Simulation summary

crystal, symmetry, theory, remark, formation energy [eV/atom]
half-Heusler NiZrGe, -, rVV10, doubtful: it includes the strain energy of another functional's geometry, -0.70
Ru3NiW, Cm, r2SCAN, -, 0.05
Mg2Ba2SiGe, Pmc2_1, r2SCAN, -, -0.51
Ti3Zr2C5, Immm, PBEsol, -, -0.86
BiNi2Hf2Sb, C2/m, PET-OMat-S (machine-learned potential), doubtful: it includes the strain energy of another functional's geometry, -0.41
FePdP, P4/nmm, SevenNet-l3i5 (machine-learned potential), -, -0.60
NiHf2Ge2, C2/m, BLYP, doubtful: it includes the strain energy of another functional's geometry, -0.48
AlGa2Sr2, C2/m, PBEsol, -, -0.41